amorphous SiO₂ with 4.1 OH/nm², reaction [C2H3O2]* + MoCl5 → Cl* + [C2H3O2]MoCl4 at a full inhibitor layer of acetic acid (bound by AcOH + OH* → C2H3O2* + H2O; 3.4 per nm²), less one molecule per cell,, 1.45 nm² cell, gas at 10 Pa; transition-state theory on HSE06-D3(BJ)//r²SCAN+rVV10 (remark: not checked against measurements; an unconfirmed saddle; one patch of a glass that a learned potential made; the slab has a lower form; with estimated vibrations); log10 of the site-normalised net rate (s⁻¹) at 250 °C, parallel reactions not considered -7.7; log10 of the site-normalised net rate (s⁻¹) at 400 °C, parallel reactions not considered -6.1; log10 of the site-normalised net rate (s⁻¹) at 550 °C, parallel reactions not considered -5.1